{"formula": "clean Ir(111) surface", "case": "C atom (bonded to H, 2 C and Ru; one of 7 alike) of intact adsorbed Ru(EtCp)2, surface coverage 0.98 nm⁻²", "xc": "PBEsol ΔSCF on r2SCAN+rVV10 geometries", "remark": "its lab check passed, but had no case like this; partly dissociated, with a bond stretched by over 18%; at best metastable, as a reacted form is lower", "BE(C 1s) relative to the Fermi edge with single-line experimental calibration [eV]": 284.71}
{"formula": "ZrO2 in the monoclinic P21/c structure, Sn content 6.25% of cation sites, uncompensated oxygen-vacancy content 3.12% of oxygen sites", "case": "zero stress, one Zr30Sn2O62 special quasirandom structure (SQS)", "xc": "GGA-PBEsol", "remark": "not checked against measurements", "calculated band gap E_g (counting any defect levels) [eV]": 2.35}